Computed values

According to PET-OMat-S (machine-learned potential), ordered Si0.5Ge0.5 [P63mc, hexagonal] (-4.5% (0001) biaxial strain, out-of-plane dimension fixed) has a lowest optical phonon frequency at Γ (imaginary shown as negative) of 51.07 1/cm.
At the PET-OMat-S+D3(BJ) (machine-learned potential) level, BaNb2Bi2O11 [R-3m, rhombohedral] shows a lowest optical phonon frequency at Γ (imaginary shown as negative) of -121.8 1/cm.
According to PET-MAD-S 1.6 (machine-learned potential), calcium nitride fluoride [P-3m1, trigonal] has a lowest optical phonon frequency at Γ (imaginary shown as negative) of 44.26 1/cm.
At the MACE-MPA-0 (machine-learned potential) level, PbMgSeTe [R3m, rhombohedral] shows a lowest optical phonon frequency at Γ (imaginary shown as negative) of 52.16 1/cm.
According to PET-MAD-S 1.6 (machine-learned potential), Ba3Hf2Te7 [I4/mmm, tetragonal] has a lowest optical phonon frequency at Γ (imaginary shown as negative) of -32.71 1/cm.
According to DFT-PBE, HfTaC2 [P4/mmm, tetragonal] (at the lattice parameters of TiTaC2) has a lowest optical phonon frequency at Γ (imaginary shown as negative) of 178.9 1/cm.
At the DFT-r2SCAN level, WC-type niobium nitride (uniaxial strain ε = +0.5% along [0001]) shows a lowest optical phonon frequency at Γ (imaginary shown as negative) of 516.8 1/cm.
At the PET-OMat-S (machine-learned potential) level, La2ScAlO6 [I4/m, tetragonal] shows a lowest optical phonon frequency at Γ (imaginary shown as negative) of -113.2 1/cm.
At the SevenNet-l3i5 (machine-learned potential) level, MnFe2PdB2 [Cmm2] shows a lowest optical phonon frequency at Γ (imaginary shown as negative) of -119.9 1/cm.
According to PET-OMat-S (machine-learned potential), Sc2NAs [P3m1, trigonal] has a lowest optical phonon frequency at Γ (imaginary shown as negative) of 90.52 1/cm.
At the SevenNet-l3i5 (machine-learned potential) level, Cu6AlSi [Pmm2, orthorhombic] shows a lowest optical phonon frequency at Γ (imaginary shown as negative) of 86.04 1/cm.
At the CHGNet 0.3.0+D3(BJ) (machine-learned potential) level, InS [C2/m] (+3% biaxial strain in the (010) plane) (remark: doubtful: it relaxed to a cell whose proportions differ from the given one's by over 8%) shows a lowest optical phonon frequency at Γ (imaginary shown as negative) of 19.23 1/cm.